DFT results

Crystal & Case & Method & Remark & Result \\
\hline
free-standing (110) slab of polar orthorhombic (Pca21) HfO2 with 6 cation layers & c as the polar axis, unpassivated & r2SCAN+rVV10 & this method missed its lab check & bulk-referenced out-of-plane strain between cation planes 1 and 2 (labeled from the surface, two-face average) -18.5 %; bulk-referenced out-of-plane strain between cation planes 2 and 3 (labeled from the surface, two-face average) 9.3 %; bulk-referenced out-of-plane strain between cation planes 3 and 4 (labeled from the surface, two-face average) -9.5 % \\
nonpolar o-phase (Pbcn) Hf0.5Zr0.5O2 (111) film with 4 layers of metal ions and vacuum on both sides & indices in the a, b, c = 4.9, 5.7, 5.2 Å setting, Hf/Zr alternating plane by plane, adsorbate-free & r2SCAN+rVV10 & this method missed its lab check; it may have no barrier to the lower form; only metastable & expansion (+) or contraction (−) of the 1–2 cation layer spacing relative to bulk (numbering starts at the face with the higher vacuum level) -0.1 %; expansion (+) or contraction (−) of the 2–3 cation layer spacing relative to bulk (numbering starts at the face with the higher vacuum level) 0.3 %; expansion (+) or contraction (−) of the 3–4 cation layer spacing relative to bulk (numbering starts at the face with the higher vacuum level) -0.2 % \\
free-standing (111) slab of polar orthorhombic (Pca21) ZrO2 with 2 cation layers & c as the polar axis, uptake of 4 H2O per surface in a 46 Å² cell & r2SCAN+rVV10 & not checked against measurements & deviation of the cation interplanar spacing d_1,2 from its bulk value (planes indexed from the surface with positive polarization charge) 1.2 % \\
isolated AlN(110) slab of 10 cation planes built from the B1 (Fm-3m) phase & zero adsorbate coverage & r2SCAN+rVV10 & this method missed its lab check & bulk-referenced out-of-plane strain between cation planes 1 and 2 (labeled from the surface, two-face average) -15.7 %; bulk-referenced out-of-plane strain between cation planes 2 and 3 (labeled from the surface, two-face average) 9.0 %; bulk-referenced out-of-plane strain between cation planes 3 and 4 (labeled from the surface, two-face average) -3.7 %; bulk-referenced out-of-plane strain between cation planes 4 and 5 (labeled from the surface, two-face average) 2.0 %; bulk-referenced out-of-plane strain between cation planes 5 and 6 (labeled from the surface, two-face average) -1.4 % \\
freestanding (100) film of orthorhombic TiO2 (brookite, space group Pbca) with a thickness of 6 cation layers & hkl in the 9.2 × 5.4 × 5.1 Å cell setting, NH-for-O substitution at 1 per 28 Å² on each face & r2SCAN+rVV10 & not checked against measurements & bulk-referenced out-of-plane strain between cation planes 1 and 2 (labeled from the surface, two-face average) -3.3 %; bulk-referenced out-of-plane strain between cation planes 2 and 3 (labeled from the surface, two-face average) 0.0 %; bulk-referenced out-of-plane strain between cation planes 3 and 4 (labeled from the surface, two-face average) -0.9 % \\